Computed values

- MgInCl3 [Pm-3m], neutral Mg-on-In antisite, 40-atom cell: r²SCAN (remark: doubtful: the cell's symmetry or starting geometry may have kept it from a lower structure) net spin moment of the cell 1 μB, largest spin moment on one atom 0.693 μB
- In₂Ga₅PAs₆ [R3m], neutral In-site vacancy (site 2 of 2), supercell size: 42 atoms: r²SCAN (remark: doubtful: the moment doesn't fit the electron count, so bands are partly filled on this k-mesh) net spin moment of the cell 0.775 μB, largest spin moment on one atom 0.225 μB
- Na2LiTaS4 [P-42m], Mo substituting for Ta, 1 in 4: SOGGA net spin moment of the cell 1 μB, largest spin moment on one atom 0.667 μB
- Fr₃MnO₄ [Imm2], S on the O site (6-fold site), 1 in every 16 substituted: r2SCAN+rVV10 net spin moment of the cell 8 μB, largest spin moment on one atom 1.556 μB
- BaH₄O₂I₂ [C2/c], S on the I site, 1 in every 8 substituted: r²SCAN net spin moment of the cell 1 μB
- Na₅CuO₂Te [P4/mmm], As on the Te site, 1 in every 4 substituted: GGA-PBEsol (remark: doubtful: two programs disagree under PBEsol) net spin moment of the cell 0.334 μB
- ilmenite LiNbO₃, Se on the Nb site, 1 in every 8 substituted: r2SCAN+D3(BJ)-ATM net spin moment of the cell 1 μB, largest spin moment on one atom 0.152 μB
- TiMnO₄ [P2/c], neutral Ti-site vacancy, supercell size: 24 atoms: r2SCAN+rVV10 (remark: not the ground state) net spin moment of the cell 8 μB, largest spin moment on one atom 2.406 μB
- chalcopyrite CdSiAs2 [I-42d], Sc substituting for Cd, 1 in 8: vdW-DF2 (remark: doubtful) net spin moment of the cell 0.214 μB, largest spin moment on one atom 0.101 μB
- TlCu₂BiCl₆ [R-3], Pb on the Bi site, 1 in every 4 substituted: GGA-PBEsol net spin moment of the cell 0.999 μB, largest spin moment on one atom 0.102 μB
- MgTl₂Cl₄ [C2/m], O on the Cl site (2-fold site), 12.5% O substitution: BLYP net spin moment of the cell 1 μB, largest spin moment on one atom 0.664 μB
- GaB₄As₅ [Cm], Zn on the Ga site, 1 in every 5 substituted: PBEsol+D3(BJ) (remark: doubtful: the moment doesn't fit the electron count, so bands are partly filled on this k-mesh) net spin moment of the cell 0.578 μB, largest spin moment on one atom 0.059 μB
- Ba₃ZnO₄ [R-3c], neutral Ba-site vacancy, supercell size: 32 atoms: r²SCAN net spin moment of the cell 2 μB, largest spin moment on one atom 0.500 μB
- ordered Ga₀.₇₅Al₀.₂₅P [P-1], neutral Ga-site vacancy (site 3 of 3), supercell size: 32 atoms: DFT-LDA (remark: doubtful: the moment doesn't fit the electron count, so bands are partly filled on this k-mesh) net spin moment of the cell 0.599 μB, largest spin moment on one atom 0.157 μB
- ordered Mg₀.₂₅Zn₀.₇₅O [Pm], N on the O site (site 4 of 4), 12.5% N substitution: GGA-PBEsol net spin moment of the cell 0.955 μB, largest spin moment on one atom 0.351 μB
- Zn₃Al₂Se₆ [R3], In on the Zn site, 16.7% In substitution: r²SCAN net spin moment of the cell 0.969 μB, largest spin moment on one atom 0.229 μB